[transition-state theory on HSE06-D3(BJ)//r²SCAN+rVV10] 2×2 adatom structure of clean Ge(111), reaction Si3H8(g) → SiH(SiH3)2* + H* (dissociative adsorption; SiH(SiH3)2 goes to the Ge rest atom and H to the Ge adatom) at an adatom and the nearest rest atom (bare Ge and bare Ge), 1.66 nm² cell (remark: r2SCAN+rVV10 missed its lab check on barriers): log10 of the surface reaction rate constant in s⁻¹, starting from the adsorbed state, at 300 °C = 6.3, log10 of the surface reaction rate constant in s⁻¹, starting from the adsorbed state, at 400 °C = 7.2, log10 of the surface reaction rate constant in s⁻¹, starting from the adsorbed state, at 500 °C = 7.8
[transition-state theory on r²SCAN+rVV10] α-cristobalite SiO2(101) with a single-silanol surface concentration of 4.9 × 10¹⁴ cm⁻², reaction O-H* + Ti(OEt)4 → O-Ti(OEt)3* + EtOH (first ligand exchange), 1.63 nm² cell (remark: this method missed its lab check on barriers; the products lie above the transition state): base-10 logarithm of the forward reaction rate constant (s⁻¹) from the adsorbed complex at 100 °C = 11.1, base-10 logarithm of the forward reaction rate constant (s⁻¹) from the adsorbed complex at 200 °C = 11.4, base-10 logarithm of the forward reaction rate constant (s⁻¹) from the adsorbed complex at 300 °C = 11.6, base-10 logarithm of the forward reaction rate constant (s⁻¹) from the adsorbed complex at 400 °C = 11.7
[transition-state theory on HSE06-D3(BJ)//r²SCAN+rVV10 with a CCSD(T) cluster correction] β-Si3N4(0001) with 6.0 NH2 and 6.0 NH per nm², reaction N-SiCl3* + NH2 → N-SiCl2(NH2)* + Cl (ligand's substitution by a radical; following N-H* + SiCl4 → N-SiCl3* + HCl; the grafted Si is bonded to one NH of the surface), 1.50 nm² cell (remark: not checked against measurements; its electronic state is in doubt; the products lie above the transition state): common logarithm of the rate constant in s⁻¹ for going from the path's initial state over the barrier at 300 °C = 7.3, common logarithm of the rate constant in s⁻¹ for going from the path's initial state over the barrier at 400 °C = 7.9
[transition-state theory on rev-vdW-DF2//r²SCAN+rVV10] otherwise clean Si(001)-2×1, with its top three layers of Ge, reaction Cl* + H* → HCl(g) (recombinative desorption) at the two atoms of one dimer (Ge-Cl and Ge-H), 2.36 nm² cell (remark: r2SCAN+rVV10 missed its lab check on barriers; the products lie above the transition state): log10 of the rate constant in s⁻¹ at 400 °C = 3.0, log10 of the rate constant in s⁻¹ at 600 °C = 5.4, log10 of the rate constant in s⁻¹ at 800 °C = 6.9, log10 of the rate constant in s⁻¹ at 1000 °C = 7.9
[transition-state theory on rev-vdW-DF2//r²SCAN+rVV10] Cl-saturated Si(001)-(2×1) surface, reaction P(SiH3)3(g) + Cl* → P(SiH3)2* + SiH3Cl(g) (exchange with a surface group; the two bonds swap partners) at a surface Si atom, 2.36 nm² cell (remark: not checked against measurements): base-10 logarithm of the forward reaction rate constant (s⁻¹) from the adsorbed complex at 800 °C = 3.8, base-10 logarithm of the forward reaction rate constant (s⁻¹) from the adsorbed complex at 1000 °C = 4.6
[transition-state theory on rev-vdW-DF2//r²SCAN+rVV10] amorphous InGaZnO4 with 6.9×10¹⁴ OH/cm², reaction O-SiCl3* + H2O → O-SiCl2(OH)* + HCl (co-reactant's ligand exchange; following O-H* + SiCl4 → O-SiCl3* + HCl; the grafted Si is bonded to one O of the surface), 1.16 nm² cell (remark: r2SCAN+rVV10 missed its lab check on barriers; a lower path may exist; one patch of a glass that a learned potential made): log10 of the surface reaction rate constant in s⁻¹, starting from the adsorbed state, at 300 °C = 1.5, log10 of the surface reaction rate constant in s⁻¹, starting from the adsorbed state, at 400 °C = 3.1
[transition-state theory on ωB97M-V//r²SCAN+rVV10] clean monoclinic ZrO2(001) surface, etch step PF3(g) → F (on 2 Zr) + PF2 (on 1 O and 1 Zr), with the surface's Zr-O parted (PF3 breaking its P-F bond), 1.07 nm² cell (remark: not checked against measurements; the surface is metastable, as it has a lower form): log10 of the surface reaction rate constant in s⁻¹ at 25 °C, from the adsorbed state = 11.0, log10 of the surface reaction rate constant in s⁻¹ at 250 °C, from the adsorbed state = 11.5, log10 of the surface reaction rate constant in s⁻¹ at 600 °C, from the adsorbed state = 11.8
[transition-state theory on HSE06-D3(BJ)//r²SCAN+rVV10] otherwise H-terminated 3C-SiC(001)-(2×1) surface, reaction NH2* → NH* + H* (decomposition of an adsorbed fragment; the group's H moves to a surface Si atom that is bonded to its site) at the two atoms of one dimer (Si-NH2 and bare Si), 1.52 nm² cell (remark: r2SCAN+rVV10 missed its lab check on barriers; the reference surface relaxed to a lower form): log10 of the rate constant in s⁻¹ at 1100 °C = 4.6, log10 of the rate constant in s⁻¹ at 1350 °C = 6.0, log10 of the rate constant in s⁻¹ at 1600 °C = 7.1
[transition-state theory on rev-vdW-DF2//r²SCAN+rVV10] otherwise adsorbate-free GaSb(110) surface, reaction Al(CH3)2* → AlCH3* + CH3* (decomposition of an adsorbed fragment; the group's CH3 moves to a surface Ga atom that is bonded to its site, and its Al atom bonds to a surface Ga atom that is bonded to its site) at two bonded surface atoms (Ga-CH3 and Sb-Al(CH3)2), 1.58 nm² cell (remark: r2SCAN+rVV10 missed its lab check on barriers; the surface rearranged as it relaxed): common logarithm of the rate constant in s⁻¹ for going from the path's initial state over the barrier at 400 °C = 7.3, common logarithm of the rate constant in s⁻¹ for going from the path's initial state over the barrier at 550 °C = 8.2, common logarithm of the rate constant in s⁻¹ for going from the path's initial state over the barrier at 700 °C = 8.8
[transition-state theory on RPBE//r²SCAN+rVV10] W(110) bearing 0.9 terrace F per nm², etch step *WO + *F → WOF(g) (the W is an adatom, and takes F from the terrace), 1.13 nm² cell (remark: not checked against measurements; a higher saddle may lie on the way; the products lie above the transition state; the saddle may be that of another motion): log10 of the rate constant for crossing the barrier (in s⁻¹) at 25 °C = 10.5, log10 of the rate constant for crossing the barrier (in s⁻¹) at 250 °C = 11.4, log10 of the rate constant for crossing the barrier (in s⁻¹) at 600 °C = 12.0
[transition-state theory on HSE06-D3(BJ)//r²SCAN+rVV10 with a ωB97M-V cluster correction] H/Ge(001)-(2×1), H-covered everywhere but the reaction site, reaction CH3* + H* → CH4(g) (recombinative desorption) at facing atoms of two dimer rows (Ge-CH3 and Sn-H), 2.56 nm² cell (remark: r2SCAN+rVV10 missed its lab check on barriers): log10 of the rate constant in s⁻¹ at 300 °C = -10.4, log10 of the rate constant in s⁻¹ at 400 °C = -6.9, log10 of the rate constant in s⁻¹ at 500 °C = -4.3
[transition-state theory on rev-vdW-DF2//r²SCAN+rVV10] hydroxylated hexagonal La2O3(0001), with 10.0 OH per nm², reaction O-H* + InMe3 → O-InMe2* + CH4 (first ligand exchange), 1.20 nm² cell (remark: r2SCAN+rVV10 missed its lab check on barriers): log10 of the surface reaction rate constant in s⁻¹, starting from the adsorbed state, at 400 °C = 7.0
[transition-state theory on HSE06-D3(BJ)//r²SCAN+rVV10] hydroxylated α-Al2O3(0001), with 5.1 terminal OH and 5.1 bridging OH per nm², reaction O-H* + GaMe3 → O-GaMe2* + CH4 (first ligand exchange), 1.37 nm² cell (remark: r2SCAN+rVV10 missed its lab check on barriers): base-10 logarithm of the forward reaction rate constant (s⁻¹) from the adsorbed complex at 300 °C = 6.1, base-10 logarithm of the forward reaction rate constant (s⁻¹) from the adsorbed complex at 400 °C = 7.0
[transition-state theory on HSE06-D3(BJ)//r²SCAN+rVV10] otherwise hydrogen-covered InN(0001) surface, reaction In(CH3)3(g) + NH2* → NH(In(CH3)2)* + CH4(g) (exchange with a surface group; the two bonds swap partners) at a surface In atom, H on three top atoms in four, a neighbouring In bears H, 1.30 nm² cell (remark: not checked against measurements; a lower path may exist; the surface rearranged as it relaxed): log10 of the surface reaction rate constant in s⁻¹, starting from the adsorbed state, at 400 °C = 3.2, log10 of the surface reaction rate constant in s⁻¹, starting from the adsorbed state, at 550 °C = 4.8, log10 of the surface reaction rate constant in s⁻¹, starting from the adsorbed state, at 700 °C = 5.9
[transition-state theory on rev-vdW-DF2//r²SCAN+rVV10] amorphous Si2N2O surface with 1.7 NH2/nm², 3.4 OH/nm² and 3.4 NH/nm², etch step (*N)(*O)2Si(NH2) + HF(g) + H2O(g) → (*N)(*O)SiF(NH2) + *OH + H2O(g) (HF breaking the Si-O back bond, with H2O as the proton's relay), at the Si that starts bonded to O at 1.63, O at 1.64, N at 1.71 and N at 1.72 Å, whose 1.63 Å bond breaks, 1.18 nm² cell (remark: r2SCAN+rVV10 missed its lab check on barriers; a higher saddle may lie on the way; a lower path may exist; its edge-sharing tetrahedra may be unusually reactive; one patch of a glass that a learned potential made; one site of one small amorphous model; the products lie above the transition state; the surface is metastable, as it has a lower form): log10 k (k in s⁻¹, reaction from the adsorbed state, 25 °C) = -4.5, log10 k (k in s⁻¹, reaction from the adsorbed state, 250 °C) = 2.6, log10 k (k in s⁻¹, reaction from the adsorbed state, 600 °C) = 6.3
[transition-state theory on r²SCAN+rVV10] (010)-oriented β-Ga2O3 with a hydroxylated surface, 5.8 terminal and 5.8 bridge-bonded OH per nm², reaction O-InCl2* + H2O → O-InCl(OH)* + HCl (co-reactant's ligand exchange; following O-H* + InCl3 → O-InCl2* + HCl; the grafted In is bonded to one O and two OH of the surface), 1.37 nm² cell (remark: this method missed its lab check on barriers; the barrier may be largely the molecule's release from another site; the products lie above the transition state): log10 of the surface reaction rate constant in s⁻¹, starting from the adsorbed state, at 400 °C = 5.4
[transition-state theory on RPBE//r²SCAN+rVV10] uncovered Pt(111) surface, reaction Me* → CH2* + H* (ligand's decomposition on a metal; following CH4 → Me* + H), 1.07 nm² cell (remark: its electronic state is in doubt): log10 of the rate constant in s⁻¹ at 100 °C = 1.1, log10 of the rate constant in s⁻¹ at 200 °C = 3.3, log10 of the rate constant in s⁻¹ at 300 °C = 4.8, log10 of the rate constant in s⁻¹ at 400 °C = 5.9
[transition-state theory on r²SCAN+rVV10] (110)-oriented ZnF2 surface, ligand transfer F* + Hacac → acac* + HF, which hands acac to a top Zn atom (originally bonded to 5 F), 1.65 nm² cell (remark: this method missed its lab check on barriers; a lower path may exist; the products lie above the transition state): log10 of the surface reaction rate constant in s⁻¹ at 150 °C, from the adsorbed state = 1.1, log10 of the surface reaction rate constant in s⁻¹ at 250 °C, from the adsorbed state = 3.4, log10 of the surface reaction rate constant in s⁻¹ at 350 °C, from the adsorbed state = 5.0
[transition-state theory on RPBE//r²SCAN+rVV10] bare wurtzite ZnO(10-10), reaction Si2Cl6 → SiCl3* + SiCl3* (dissociative adsorption; SiCl3 = trichlorosilyl), 1.34 nm² cell (remark: r2SCAN+rVV10 missed its lab check on barriers): log10 of the surface reaction rate constant in s⁻¹, starting from the adsorbed state, at 100 °C = 8.5
[transition-state theory on rev-vdW-DF2//r²SCAN+rVV10] bare TiN film surface, (100) orientation, reaction WCl5 → WCl4* + Cl* (dissociative adsorption), 1.16 nm² cell (remark: r2SCAN+rVV10 missed its lab check on barriers; its electronic state is in doubt): log10 of the surface reaction rate constant in s⁻¹, starting from the adsorbed state, at 100 °C = 0.4, log10 of the surface reaction rate constant in s⁻¹, starting from the adsorbed state, at 200 °C = 3.1, log10 of the surface reaction rate constant in s⁻¹, starting from the adsorbed state, at 300 °C = 4.8, log10 of the surface reaction rate constant in s⁻¹, starting from the adsorbed state, at 400 °C = 6.0
[transition-state theory on rev-vdW-DF2//r²SCAN+rVV10] Ga-adatom-stabilized clean GaN(0001)-(2×2) surface, reaction B(C2H5)3(g) → B(C2H5)2* + C2H5* (dissociative adsorption; B(C2H5)2 goes to the Ga adatom and C2H5 to the Ga rest atom) at an adatom and the nearest rest atom (bare Ga and bare Ga), 1.05 nm² cell (remark: r2SCAN+rVV10 missed its lab check on barriers): log10 of the surface reaction rate constant in s⁻¹, starting from the adsorbed state, at 700 °C = 9.7, log10 of the surface reaction rate constant in s⁻¹, starting from the adsorbed state, at 900 °C = 10.3, log10 of the surface reaction rate constant in s⁻¹, starting from the adsorbed state, at 1100 °C = 10.7
[transition-state theory on HSE06-D3(BJ)//r²SCAN+rVV10] otherwise adsorbate-free InP(110) surface, reaction C2H5* + H* → C2H6(g) (recombinative desorption) at two top atoms that face each other across a trough (In-C2H5 and P-H), 1.47 nm² cell (remark: r2SCAN+rVV10 missed its lab check on barriers): log10 of the rate constant in s⁻¹ at 400 °C = 5.1, log10 of the rate constant in s⁻¹ at 550 °C = 6.5, log10 of the rate constant in s⁻¹ at 700 °C = 7.5
[transition-state theory on HSE06-D3(BJ)//r²SCAN+rVV10] otherwise adsorbate-free GaAs(110) surface, reaction CH3* + H* → CH4(g) (recombinative desorption) at two bonded surface atoms (Al-CH3 and As-H), 1.35 nm² cell (remark: r2SCAN+rVV10 missed its lab check on barriers; a higher saddle may lie on the way): log10 of the rate constant in s⁻¹ at 400 °C = 2.0, log10 of the rate constant in s⁻¹ at 550 °C = 4.0, log10 of the rate constant in s⁻¹ at 700 °C = 5.4